a (1 1 0)-oriented WP surface (I41md) (3.4 Å thick film) was studied in PET-OMat-S (machine-learned potential), where its surface energy equals 1.86 J/m2.

Within PBEsol, the (001) surface of beta-MoB (Cmcm) (6.1 Å film) is found to have a surface energy of 3.83 J/m2.